interstitial C at the Σ9 (221)[1-10] STGB in NiAl (CsCl type), 0.74 nm² per solute atom; r2SCAN (remark: not checked against measurements); most negative segregation energy from an interstitial site in bulk NiAl (negative if segregation is favoured) -1.14 eV
clean molybdenum (110) surface, reaction MoO2Cl2 → MoOCl2* + O* at a full inhibitor layer of butanoic acid (bound by nPrCOOH → C4H7O* + O* + ½ H2; 3.9 per nm²), A = 1.54 nm² per cell; r2SCAN+rVV10 (remark: the inhibitors move aside, over an unknown barrier); Bader partial charge on the reacting O atom in the transition-state structure -1.12 e
InN, As_N center; r2SCAN with HSE06 band edges (remark: an unsure finite-size correction; not converged with the cell's size; this method missed its lab check); E(0/+) - E_VBM 0.47 eV; E_CBM - E(0/+) 0.21 eV
aqueous-phase Ge–H bond breaking by the OH⁻ ion in Ge(GeH₃)(OH)₂-H (a molecular model of germanium), extra explicit waters: 3, etchant: 1 M, mechanism: associative; r2SCAN-D4/SMD//B3LYP-D4 (remark: this method missed its lab check); Gibbs free energy of the reactant complex relative to the separated reactants at 25 °C 6.7 kJ mol⁻¹; Gibbs free energy of the first transition state (Ge-O bond formation) relative to the separated reactants at 25 °C 33.7 kJ mol⁻¹; Gibbs free energy of the first intermediate (adduct) relative to the separated reactants at 25 °C 19.2 kJ mol⁻¹; G_rel(TS2) at 25 °C (Ge–H bond rupture, isolated reactants = 0) 85.3 kJ mol⁻¹; free energy of intermediate 2, with the bond cleaved and a new group on the centre, relative to the isolated reactants at 25 °C 70.2 kJ mol⁻¹; G_rel of the 3rd TS (2 H transfers, T = 25 °C, separated reactants as reference) 76.2 kJ mol⁻¹